## Sr4AgCu3 (Pmm2), +0.5% uniaxial strain along [100]
CHGNet 0.3.0 (machine-learned potential) results
elastic strain energy: 0.046 meV per atom
σ (uniaxial, tension positive): 0.100 GPa

## C6Al2Cl10N2S4 (P-1)
HSE06+D3(BJ) results
calculated band gap Eg: 1.42 eV

## vanadium palladium germanide VPd2Ge (I4/mmm)
PET-OMat-S (machine-learned potential) results
remark: not the ground state
Hill shear modulus: 26.60 GPa
VRH-averaged elastic modulus E: 75.44 GPa
elastic stiffness constant C11: 177.8 GPa
elastic stiffness constant C12: 163.3 GPa
elastic stiffness constant C13: 127.9 GPa
elastic stiffness constant C33: 189.5 GPa

## FeRbO6I (P312), at 20 GPa
revPBE0 results
total magnetic moment per atom: 0.22 μB per atom

## Al7As3Sb4 (R3m)
PBEsol results
hole effective mass (harmonic mean over directions): 0.240 mₑ

## copper indium selenide Cu3InSe6 (Cmmm)
BEEF-vdW results
mean atomic volume: 22.8 A^3/atom

## Ce2O2Cl5 (Cmmm), -2.25% biaxial strain in the (010) plane, other dimensions held
SevenNet-l3i5 (machine-learned potential) results
elastic strain energy: 10.66 meV per atom
half-trace of the in-plane stress tensor (compression negative): -2.634 GPa

## Mg3SSe2 (P3m1)
PBEsol results
remark: without LO-TO splitting
top zone-centre optical mode: 374 cm-1

## yuanjiangite (SnAu), -1% biaxial strain in the (0001) plane
LDA (VWN) results
density of states within about 0.2 eV of the Fermi energy: 0.329 states/eV per atom
average band velocity magnitude at EF: 11.61 10⁵ m/s

## Nb7Mo intermetallic (P4/mmm), +1.5% biaxial strain in the (110) plane
PBEsol results
density of states within about 0.2 eV of the Fermi energy: 1.259 states/eV per atom
half-trace of the in-plane stress tensor (compression negative): 2.206 GPa

## ordered Mn2Ga0.5In0.5 (Cmmm)
r2SCAN results
remark: doubtful
lattice constant b: 10.12 Å

## cadmium beryllium mercury sulfide CdBe2HgS4 (I-42m)
PET-OMat-S (machine-learned potential) results
frequency of the lowest Γ-point optical mode (negative values denote imaginary frequencies): 65.98 cm-1

## Ba3Zn2Sn4 intermetallic (C2/m), +2% biaxial strain in the (001) plane
HSE06 results
calculated band gap Eg: 0.00 eV

## tungsten titanium molybdenum selenide W2TiMoSe8 (Pmm2)
rev-vdW-DF2 results
formation energy: -0.70 eV atom⁻¹

## cesium lead telluride Cs2PbTe2 (Ibam), +1.2% biaxial strain in the (001) plane
PBEsol results
calculated direct band gap: 1.647 eV

## C12H12Br2Cl2AgN2 (P-1)
r2SCAN+D3(BJ) results
density of states within about 0.4 eV of the Fermi energy: 0.091 states/eV per atom